- sinoite (disilicon dinitride oxide), substitutional Zn on the Si site, charge 0, spin 1, about C1 symmetry, nucleus: Si with 1 O at 1.62 Å and 3 N at 1.71 to 1.74 Å, 1.74 Å from the atom with the most spin, mean of 2 alike: DD-PBE0 on HSE06 geometries (remark: the isotropic part lacks core polarization) isotropic ²⁹Si hyperfine coupling a 14.1 MHz, axial ²⁹Si hyperfine coupling b (A∥ = a + 2b) 0.11 MHz
- gas-phase reaction WO2Me2 → WO2Me + Me: r2SCAN-D4//PBE0-D3(BJ) bond dissociation enthalpy at 298 K 329.4 kJ/mol
- baddeleyite (zirconia), H in an interstitial position, charge 0, spin 1/2, about C1 symmetry, nucleus: O with 4 Zr at 2.15 to 2.24 Å, 2.2 Å from the atom with the most spin: DD-PBE0 on HSE06 geometries (remark: this charge is never the stable one) isotropic ¹⁷O hyperfine coupling a 0.19 MHz, axial ¹⁷O hyperfine coupling b (A∥ = a + 2b) -2.68 MHz, quadrupole coupling eQVzz/h of ¹⁷O -0.76 MHz, net spin on the atom (in its Voronoi cell) 0.035 electrons
- the reaction CH3NC(CH3)N* + O* → CH3C(N)NCH2* + OH* on Cu(111): harmonic transition-state theory on RPBE//rev-vdW-DF2 log10 of the forward rate constant in s⁻¹ (200 °C, per site at unit coverages) 3.6, log10 of the forward rate constant in s⁻¹ (300 °C, per site at unit coverages) 5.1, log10 of the forward rate constant in s⁻¹ (400 °C, per site at unit coverages) 6.1, log10 of the backward rate constant in s⁻¹ (300 °C, per site at unit coverages) 7.5